When an adlayer of cod on Ir(100) (1.86 nm² cell, cod: 1,5-cyclooctadiene) is calculated with r2SCAN+rVV10//rev-vdW-DF2 (remark: not checked against measurements; a forced packing, past saturation; may be too high, as it was run without spin), the mean adsorption energy per adsorbate (negative if bound) (3.8 per nm²) is -1.84 eV and the mean adsorption energy per adsorbate (negative if bound) (4.3 per nm²) is -1.13 eV.
We ran RPBE//rev-vdW-DF2 on an adlayer of cod on Al/Cu-terminated η2-CuAl(001) (axes b < c < a) (1.48 nm² cell, cod: 1,5-cyclooctadiene) (remark: not checked against measurements; a forced packing, past saturation) and found that its mean adsorption energy per adsorbate (negative if bound) (3.4 per nm²) is 0.80 eV and its mean adsorption energy per adsorbate (negative if bound) (4.1 per nm²) is 1.84 eV.
When an adlayer of tmeda on Al-terminated NiAl(100) (1.49 nm² cell, tmeda: tetramethylethylenediamine) is calculated with r2SCAN+rVV10//rev-vdW-DF2 (remark: not checked against measurements; at best metastable in rev-vdW-DF2; a forced packing, past saturation), the mean adsorption energy per adsorbate (negative if bound) (3.3 per nm²) is -0.87 eV.